DFT results

reaction RhCp(CO)2* → RhCp(CO)* + CO* on Rh(211) precovered with 7.3 CO per nm², 1.78 nm² cell
functional: rev-vdW-DF2
Rh–C distance in the transition state, breaking bond: 2.52 Å
absolute value of the transition-state imaginary frequency, frozen slab: 222 1/cm
Bader charge on the adsorbate in the transition state (net): -0.21 e
E_ZPE(TS) − E_ZPE(IS): -0.02 eV